crystal	symmetry	theory	remark	mean electron mass [electron masses]
yttrium sesquiselenide	C2/m	MGGAC	doubtful	0.43
F6 Ni1 Sn2	P-3	HSE	-	1.39
Li1 Na1 Te2 Zn1	P3m1	mBJ+SOC	-	0.20
Mg2 O7 Ta2	C2/m	r²SCAN	-	1.86
Cs1 I6 In2 Rb1	Cm	TASK	doubtful	1.99
Al4 Ga1 In1 Te6	Cm	HSE06+D3(BJ)	-	0.33
Sb3 Sc1 Se1 Te5	Pm	LDA	-	0.21
Cl2 F2 In1 Na1	P4/mmm	TM	-	0.37